Simulation summary

- amorphous In-Ga oxide (In:Ga = 2:1), O atom (bonded to 2 In and 1 Ga; 3.75 Å from the defect) at interstitial H (charge +1; as a hydroxyl; nearest metals Ga at 2.4 Å, In at 2.6 Å, Ga at 2.7 Å, In at 2.7 Å and Ga at 2.8 Å): HSE06 on r2SCAN geometries (remark: such values missed their lab check; a learned potential made the glass) NQCC C_Q for ¹⁷O 4.98 MHz
- amorphous In-Ga oxide (In:Ga = 1:2), O atom (of a hydroxyl; neighbours Ga at 1.85 Å (which has 4 O), In at 2.20 Å (6 O); H at 1.003 Å; 1.0 Å from the defect) at interstitial H (charge +1; as a hydroxyl; nearest metals Ga at 2.4 Å, Ga at 2.5 Å, In at 2.6 Å, Ga at 2.9 Å and In at 3.3 Å): LAK on r2SCAN geometries (remark: such values missed their lab check; a learned potential made the glass; includes a lasting rearrangement of the glass) NQCC C_Q for ¹⁷O 6.33 MHz, asymmetry ηQ of the quadrupole coupling tensor 0.72
- Ga-Zn-O in the amorphous phase (Ga:Zn at. ratio 5:1), O atom (bonded to 3 Ga; 3.80 Å from the defect) at an O vacancy (charge +2; the missing O was bonded to 2 Ga and 1 Zn; nearest metals Ga at 2.1 Å, Ga at 2.5 Å, Zn at 2.6 Å, Ga at 2.9 Å and Ga at 3.3 Å): HSE06 on r2SCAN geometries (remark: such values missed their lab check; a learned potential made the glass; includes a lasting rearrangement of the glass) NQCC C_Q for ¹⁷O 5.59 MHz
- amorphous In-Ga-Zn-O (In:Ga:Zn = 5:1:3), O atom (bonded to 1 In and 3 Zn; 2.63 Å from the defect) at interstitial H (charge -1; as H on metal; nearest metals In at 1.8 Å, In at 2.0 Å, Zn at 2.5 Å, Zn at 2.7 Å and In at 2.9 Å): r2SCAN meta-GGA (remark: such values missed their lab check; a learned potential made the glass; usually not the lowest form at this charge) NQCC C_Q for ¹⁷O 2.82 MHz, asymmetry ηQ of the quadrupole coupling tensor 0.22
- am-Ga2O3, O atom (bonded to 3 Ga at 1.87 to 1.91 Å) (the higher in coupling of 2 such), melt-quench model no. 7, without defects: r2SCAN with semicore states (remark: such values missed their lab check; a learned potential made the glass) NQCC C_Q for ¹⁷O 7.06 MHz
- amorphous In-Ga-Zn oxide (In:Ga:Zn = 1:2:1), O atom (bonded to 2 In and 2 Zn; 3.68 Å from the defect) at an O vacancy holding one H (charge +1; as H on metal; the missing O was bonded to 1 In, 1 Ga and 1 Zn; nearest metals Ga at 1.8 Å, Zn at 2.3 Å, In at 2.6 Å, Ga at 3.2 Å and Zn at 3.3 Å): LAK on r2SCAN geometries (remark: such values missed their lab check; a learned potential made the glass) NQCC C_Q for ¹⁷O 0.99 MHz
- amorphous In-Ga-Zn oxide (In:Ga:Zn = 1:4:1), O atom (bonded to 2 In, 1 Ga and 1 Zn; 2.97 Å from the defect) at an O vacancy (charge 0; the missing O was bonded to 2 Ga and 1 Zn; nearest metals Zn at 1.3 Å, Ga at 1.5 Å, Ga at 2.9 Å, Ga at 3.2 Å and Ga at 3.3 Å): r2SCAN meta-GGA (remark: such values missed their lab check; a learned potential made the glass) NQCC C_Q for ¹⁷O -2.23 MHz, asymmetry ηQ of the quadrupole coupling tensor 0.78
- In-Ga-O in the amorphous phase (In:Ga at. ratio 3:1), O atom (bonded to 4 In; 3.83 Å from the defect) at an O vacancy holding two H (charge +2; as one H on metal and a hydroxyl; the missing O was bonded to 2 In and 2 Ga; nearest metals Ga at 1.8 Å, In at 2.4 Å, Ga at 2.4 Å, In at 2.4 Å and Ga at 3.4 Å): r2SCAN meta-GGA (remark: such values missed their lab check; a learned potential made the glass) NQCC C_Q for ¹⁷O -2.45 MHz, asymmetry ηQ of the quadrupole coupling tensor 0.22
- amorphous In-Ga-Zn oxide (In:Ga:Zn = 2:3:1), O atom (neighbours Ga at 1.98 Å (which has 4 O), In at 2.16 Å (6 O), In at 2.33 Å (5 O), In at 2.56 Å (6 O); 2.78 Å from the defect) at interstitial H (charge -1; as H on metal; nearest metals Ga at 1.7 Å, In at 2.2 Å, Ga at 2.8 Å, Zn at 2.9 Å and In at 3.0 Å): HSE06 on r2SCAN geometries (remark: such values missed their lab check; a learned potential made the glass; usually not the lowest form at this charge; includes a lasting rearrangement of the glass) NQCC C_Q for ¹⁷O 3.13 MHz, asymmetry ηQ of the quadrupole coupling tensor 0.59
- Ga-Zn-O in the amorphous phase (Ga:Zn at. ratio 1:2), O atom (bonded to 4 Zn; 3.96 Å from the defect) at interstitial H (charge +1; as a hydroxyl; nearest metals Ga at 2.4 Å, Zn at 2.5 Å, Zn at 2.6 Å, Zn at 2.8 Å and Ga at 2.9 Å): LAK on r2SCAN geometries (remark: such values missed their lab check; a learned potential made the glass; includes a lasting rearrangement of the glass; the sign means little, as η is near 1) NQCC C_Q for ¹⁷O -1.50 MHz
- amorphous In-Ga-Zn-O (In:Ga:Zn = 3:2:1), O atom (bonded to 2 In and 1 Ga; 2.78 Å from the defect) at interstitial H (charge +1; as a hydroxyl; nearest metals Zn at 2.4 Å, In at 2.5 Å, Zn at 2.5 Å, Ga at 2.6 Å and Zn at 2.7 Å): r2SCAN meta-GGA (remark: such values missed their lab check; a learned potential made the glass) NQCC C_Q for ¹⁷O 5.15 MHz, asymmetry ηQ of the quadrupole coupling tensor 0.44
- amorphous In-Ga-Zn-O (In:Ga:Zn = 3:1:2), O atom (bonded to 1 In and 2 Ga; 3.28 Å from the defect) at an O vacancy holding one H (charge -1; as H on metal; the missing O was bonded to 1 In and 2 Zn; nearest metals Zn at 1.8 Å, Zn at 2.0 Å, In at 2.1 Å, In at 3.3 Å and Ga at 3.4 Å): r2SCAN meta-GGA (remark: such values missed their lab check; a learned potential made the glass; it may ionize in a larger cell; metals trap two of the electrons, and in HSE06 such forms are almost never as stable as charge +1) NQCC C_Q for ¹⁷O 5.19 MHz, asymmetry ηQ of the quadrupole coupling tensor 0.14
- am-In2O3, O atom (bonded to 3 In; 2.92 Å from the defect) at an O vacancy with one H 3.8 Å away (charge -1; as H on metal; the missing O was bonded to 3 In; the metals nearest to the vacant site are In at 1.8 Å, In at 1.9 Å, In at 2.2 Å, In at 3.5 Å and In at 3.5 Å): HSE06 on r2SCAN geometries (remark: such values missed their lab check; a learned potential made the glass; it may ionize in a larger cell; metals trap two of the electrons, and in HSE06 such forms are almost never as stable as charge +1) NQCC C_Q for ¹⁷O 5.52 MHz
- amorphous In-Ga-Zn-O (In:Ga:Zn = 1:3:2), O atom (neighbours Ga at 1.81 Å (which has 5 O), Zn at 1.87 Å (5 O), Zn at 2.01 Å (4 O); 3.03 Å from the defect) at an O vacancy holding one H (charge +1; as H on metal; the missing O was bonded to 3 Ga; nearest metals Ga at 1.8 Å, Ga at 1.8 Å, Ga at 3.3 Å, Ga at 3.4 Å and Ga at 3.4 Å): LAK on r2SCAN geometries (remark: such values missed their lab check; a learned potential made the glass) NQCC C_Q for ¹⁷O -2.52 MHz, asymmetry ηQ of the quadrupole coupling tensor 0.61
- In-Ga-O in the amorphous phase (In:Ga at. ratio 1:1), O atom (bonded to 1 In and 2 Ga at 1.79 to 2.16 Å), melt-quench model no. 8, without defects: LAK on r2SCAN geometries (remark: such values missed their lab check; a learned potential made the glass) NQCC C_Q for ¹⁷O 5.39 MHz
- In-Ga-O in the amorphous phase (In:Ga at. ratio 1:5), O atom (bonded to 3 Ga at 1.85 to 2.00 Å), melt-quench model no. 6, without defects: r2SCAN with semicore states (remark: such values missed their lab check; a learned potential made the glass) NQCC C_Q for ¹⁷O 5.55 MHz